Computed values

[DFT (r2SCAN)] Ti2IrGe2 (space group P4/mnc), (100) surface, 6.4 Å film: mean nearest-neighbour distance = 2.555 Å, film thickness (nucleus to nucleus) = 5.516 Å, minimum interatomic distance = 2.525 Å
[DFT (r2SCAN)] GaIn₅P₂Sb₄ (space group Cm, no. 8), neutral Cu interstitial, 24-atom cell: N(E) within ~0.4 eV of EF = 0.157 states/eV per atom
[hybrid DFT (HSE06)] CsBr₂F (space group P4/mmm, no. 123) (remark: doubtful): direction-averaged hole mass mh (harmonic mean) = 2.067 m₀
[DFT (r2SCAN)] AgSr₂GeSi₂ (space group Fmmm, no. 69), Ga incorporated on the Si sublattice, 1 in 8: N(E) within ~0.4 eV of EF = 0.244 states/eV per atom
[DFT (PBEsol)] CuNiCo₄(112̄0) surface (space group P3m1, no. 156), 4.9 Å film: work function Φ = 4.6 eV
[vdW-DF-cx] TaSn₂VSe₈ (space group P2/m, no. 10) (remark: doubtful: it includes the strain energy of another functional's geometry): formation energy per atom = -0.5 eV atom⁻¹
[DFT (r2SCAN)] TlRuOCl₄, neutral vacancy on the Tl sublattice in a sheet, 28-atom cell: thickness d from the bottommost to the topmost atom = 3.253 Å, avg. 1NN radial relaxation around the defect (+ outward, − inward) = 0.030 Å, greatest distance moved by any host atom = 0.411 Å
[CAM-B3LYP] BiCaS₂Br (space group C2/m, no. 12): calculated widest DOS gap near the Fermi level EF = 5.168 eV, calculated energy separation between the highest filled and lowest empty states = 5.168 eV